Computed values

Formula	Space group	Functional	Result
YGaCl	P-3m1	r2SCAN+rVV10	ΔH_f -1.64 eV atom⁻¹
SrMnSe2O8	R-3	r2SCAN+U	basal-plane hole effective mass 4.8 mₑ; hole eff. mass (c direction) 24 mₑ
LaYIn4	F-43m	DFT (r2SCAN)	n(La 5d) per atom summed over filled states 2.3; centroid of the occupied La 5d PDOS (E_F = 0) -1.75 eV; n(La 4f) per atom summed over filled states 0.1; centroid of the occupied La 4f PDOS (E_F = 0) -1.27 eV; n(Y 4d) per atom summed over filled states 2.0; centroid of the occupied Y 4d PDOS (E_F = 0) -1.48 eV
Pd2YbSi2	I4/mmm	DFT (r2SCAN)	unscreened Drude ħω_p 4.45 eV; unscreened plasma energy (minimum over polarisation directions) 4.29 eV; plasmonic figure of merit −ε′/ε″ at 633 nm 0.74; solar absorptance α_s (opaque) 36 %; daylight transmittance of a 10 nm film 42 %; absorptive part ε_2 of the interband dielectric function averaged from 800 to 2500 nm 37
Ga2ZnRh	Cmcm	DFT (r2SCAN)	rhodium 4d density of states at the Fermi energy per eV per rhodium atom 0.56; zinc 3d density of states at the Fermi energy per eV per zinc atom 0.015; gallium 4s density of states at the Fermi energy per eV per gallium atom 0.042; gallium 4p density of states at the Fermi energy per eV per gallium atom 0.40
Pt2PdRh	P4/mmm	DFT (r2SCAN)	rhodium 4d density of states at the Fermi energy per eV per rhodium atom 1.79; palladium 4d density of states at the Fermi energy per eV per palladium atom 0.99; platinum 5d density of states at the Fermi energy per eV per platinum atom 1.19
Sn2Zn2Ca	C2/m	DFT (r2SCAN)	zz component of the Ca electric-field-gradient tensor in its principal axis system 0.33 ×10²¹ V/m²; (V_xx − V_yy)/V_zz at the Ca site 0.21; unsigned quadrupole coupling constant (QCC) of Ca 0.322 MHz; highest Ca NQR frequency 0.069 MHz; zz component of the Zn electric-field-gradient tensor in its principal axis system -2.33 ×10²¹ V/m²; (V_xx − V_yy)/V_zz at the Zn site 0.92
Mg5RhPd6	Immm	DFT (r2SCAN)	shortest Mg–Pd bond length 2.65 Å; shortest Rh–Pd bond length 2.77 Å